GaAgBaGe2 (I-4m2) / r2SCAN / reflectivity at 450 nm: 52 % / reflectivity at 550 nm: 54 % / reflectivity at 633 nm: 50 % / reflectivity at 650 nm: 49 %
InTiHf2B (P4/mmm) / r2SCAN / reflectivity at 450 nm: 53 % / reflectivity at 550 nm: 51 % / reflectivity at 633 nm: 47 % / reflectivity at 650 nm: 47 %
Nb5ScC6 (C2/m) / r2SCAN / reflectivity at 450 nm: 35 % / reflectivity at 550 nm: 33 % / reflectivity at 633 nm: 39 % / reflectivity at 650 nm: 41 %
AlNi3La2Ge4 (P-4m2) / r2SCAN / reflectivity at 450 nm: 46 % / reflectivity at 550 nm: 45 % / reflectivity at 633 nm: 46 % / reflectivity at 650 nm: 47 %
La2Ni4PdAs3 (P-4m2) / r2SCAN / reflectivity at 450 nm: 44 % / reflectivity at 550 nm: 46 % / reflectivity at 633 nm: 49 % / reflectivity at 650 nm: 50 %
InZr3CN (P-3m1) / r2SCAN / reflectivity at 450 nm: 50 % / reflectivity at 550 nm: 54 % / reflectivity at 633 nm: 53 % / reflectivity at 650 nm: 53 %
PdV6Ge (Pm-3) / r2SCAN / reflectivity at 450 nm: 59 % / reflectivity at 550 nm: 63 % / reflectivity at 633 nm: 64 % / reflectivity at 650 nm: 64 %
Zn9Ag2Sr (R-3m) / r2SCAN / reflectivity at 450 nm: 68 % / reflectivity at 550 nm: 65 % / reflectivity at 633 nm: 65 % / reflectivity at 650 nm: 64 %
GaCu7Ca2 (P-4m2) / r2SCAN / reflectivity at 450 nm: 61 % / reflectivity at 550 nm: 70 % / reflectivity at 633 nm: 78 % / reflectivity at 650 nm: 79 %
YScMn2Si2 (P4mm) / r2SCAN / reflectivity at 450 nm: 44 % / reflectivity at 550 nm: 48 % / reflectivity at 633 nm: 50 % / reflectivity at 650 nm: 50 %
AuSn4SeS2 (P2/m) / r2SCAN / reflectivity at 450 nm: 60 % / reflectivity at 550 nm: 57 % / reflectivity at 633 nm: 59 % / reflectivity at 650 nm: 60 %
Ga9Ag2Mg3 (Immm) / r2SCAN / reflectivity at 450 nm: 74 % / reflectivity at 550 nm: 73 % / reflectivity at 633 nm: 73 % / reflectivity at 650 nm: 73 %
Ga3Pt4YLa2 (P-4m2) / r2SCAN / reflectivity at 450 nm: 45 % / reflectivity at 550 nm: 48 % / reflectivity at 633 nm: 50 % / reflectivity at 650 nm: 51 %
Be4PtLi (F-43m) / r2SCAN / reflectivity at 450 nm: 40 % / reflectivity at 550 nm: 36 % / reflectivity at 633 nm: 34 % / reflectivity at 650 nm: 35 %
SnSe (Fmm2) / r2SCAN+rVV10 / reflectivity at 450 nm: 57 % / reflectivity at 550 nm: 51 % / reflectivity at 633 nm: 51 % / reflectivity at 650 nm: 51 %
Pd4Sc3Ca (P4/mmm) / r2SCAN / reflectivity at 450 nm: 36 % / reflectivity at 550 nm: 44 % / reflectivity at 633 nm: 61 % / reflectivity at 650 nm: 64 %
Au6Pd2Ti (C2/m) / r2SCAN / reflectivity at 450 nm: 64 % / reflectivity at 550 nm: 70 % / reflectivity at 633 nm: 67 % / reflectivity at 650 nm: 67 %
In2AuHf3 (P4/mmm) / r2SCAN / reflectivity at 450 nm: 45 % / reflectivity at 550 nm: 44 % / reflectivity at 633 nm: 48 % / reflectivity at 650 nm: 50 %
AlCu (P4/nmm) / r2SCAN / reflectivity at 450 nm: 71 % / reflectivity at 550 nm: 69 % / reflectivity at 633 nm: 69 % / reflectivity at 650 nm: 70 %
Zn4AuNb (P6/mmm) / r2SCAN / reflectivity at 450 nm: 36 % / reflectivity at 550 nm: 46 % / reflectivity at 633 nm: 47 % / reflectivity at 650 nm: 48 %
Sc4Pd15Bi (P4/mmm) / r2SCAN / reflectivity at 450 nm: 67 % / reflectivity at 550 nm: 57 % / reflectivity at 633 nm: 53 % / reflectivity at 650 nm: 52 %
ScTaRu2 (Pmma) / r2SCAN / reflectivity at 450 nm: 53 % / reflectivity at 550 nm: 54 % / reflectivity at 633 nm: 54 % / reflectivity at 650 nm: 54 %
Sn6Au2Pt (P-31m) / r2SCAN / reflectivity at 450 nm: 70 % / reflectivity at 550 nm: 70 % / reflectivity at 633 nm: 68 % / reflectivity at 650 nm: 68 %
AlZn2Pt3Zr3 (Amm2) / r2SCAN / reflectivity at 450 nm: 51 % / reflectivity at 550 nm: 57 % / reflectivity at 633 nm: 57 % / reflectivity at 650 nm: 56 %
InPt3Pd4 (C2/m) / r2SCAN / reflectivity at 450 nm: 61 % / reflectivity at 550 nm: 66 % / reflectivity at 633 nm: 69 % / reflectivity at 650 nm: 69 %
FeRuS2 (P-4m2) / r2SCAN+rVV10 / reflectivity at 450 nm: 42 % / reflectivity at 550 nm: 47 % / reflectivity at 633 nm: 45 % / reflectivity at 650 nm: 44 %
Ti2TaSe6 (P-31m) / r2SCAN+rVV10 / reflectivity at 450 nm: 24 % / reflectivity at 550 nm: 35 % / reflectivity at 633 nm: 44 % / reflectivity at 650 nm: 46 %
La4S7 (I-42m) / r2SCAN / reflectivity at 450 nm: 21 % / reflectivity at 550 nm: 16 % / reflectivity at 633 nm: 12 % / reflectivity at 650 nm: 12 %
Sn4TeSe4 (I4/m) / r2SCAN+rVV10 / reflectivity at 450 nm: 55 % / reflectivity at 550 nm: 55 % / reflectivity at 633 nm: 47 % / reflectivity at 650 nm: 45 %
GaFe7N2 (Fm-3m) / r2SCAN / reflectivity at 450 nm: 45 % / reflectivity at 550 nm: 49 % / reflectivity at 633 nm: 47 % / reflectivity at 650 nm: 49 %
Os2Nb2La (I4/mmm) / r2SCAN / reflectivity at 450 nm: 44 % / reflectivity at 550 nm: 53 % / reflectivity at 633 nm: 50 % / reflectivity at 650 nm: 50 %
W3TaB4 (Pmm2) / r2SCAN / reflectivity at 450 nm: 52 % / reflectivity at 550 nm: 53 % / reflectivity at 633 nm: 59 % / reflectivity at 650 nm: 62 %